Simulation summary

bare 4H-SiC(11-20), recoil ejection of Si from the surface, 14.0 eV Si recoil perpendicular to and away from the surface, site 0.23 Å below the outermost atom, 3 Si–C surface bonds, cell area 1.07 nm², 0 K, one run by r²SCAN molecular dynamics -> outward z-displacement of Si at time 54.75 fs 3.56 Å, outward z-displacement of Si at time 69.74 fs 4.01 Å, outward z-displacement of Si at time 90.53 fs 4.53 Å